## KRhP (potassium rhodium phosphide) (space group P4/nmm), compare: mixture
PBE against the same mixture results
energy in PBE above the mixture of its competing phases: -11 meV per atom

## LiBaHTe (space group P3m1), compare: mixture
PBE against the same mixture results
energy in PBE above the mixture of its competing phases: 15 meV per atom

## ScAlO3 perovskite (space group Pnma), compare: mixture
PBE against the same mixture results
energy in PBE above the mixture of its competing phases: 31 meV per atom

## AcAlO<sub>3</sub> (actinium aluminum oxide) (space group Pm-3m), compare: mixture
PBE against the same mixture results
energy in PBE above the mixture of its competing phases: -70 meV per atom